Computed values

formula; space group; method; remark; alloy formation enthalpy from the P4mm parent compounds TiRuRhAl and TiRuIrAl [meV per atom]
tetragonal Al₂RhIrRu₂Ti₂; I4mm, tetragonal; r2SCAN+rVV10; doubtful: it includes the strain energy of another functional's geometry; -5.107